{"formula": "melt-quenched amorphous InGaZnO₄ (quench rate 270 K/ps)", "case": "O atom (bonded to 4 In; 3.70 Å from the defect) at an O vacancy (charge +2; the missing O was bonded to 3 In and 1 Ga; nearest metals In at 2.0 Å, In at 2.2 Å, Ga at 2.8 Å, In at 2.8 Å and In at 3.5 Å)", "xc": "r2SCAN", "remark": "such values missed their lab check; a learned potential made the glass; the structure isn't a minimum in HSE06; includes a lasting rearrangement of the glass", "C_Q (e²qQ/h) of ¹⁷O [MHz]": -2.49, "η (EFG)": 0.41}